DFT results

r2SCAN run on cubic BAs (F-43m, no. 216), in compression along [111], other stresses relaxed finished: length of the most stretched B–As bond at 10% compressive strain = 2.054 Å, length of the most stretched B–As bond at 12% compressive strain = 2.052 Å, length of the most stretched B–As bond at 14% compressive strain = 2.052 Å, length of the most stretched B–As bond at 16% compressive strain = 2.052 Å, length of the most stretched B–As bond at 18% compressive strain = 2.054 Å, length of the most stretched B–As bond at 20% compressive strain = 2.059 Å